Calculated properties

formula	space group	case	theory	result
Ta6Ti	R-3	+2.25% (0001) biaxial strain	DFT-PBEsol	strain normal to the (0001) plane -2.305 %
AlIn6N7	C2/m	-	SevenNet-l3i5 (machine-learned potential)	volume 12 Å³/atom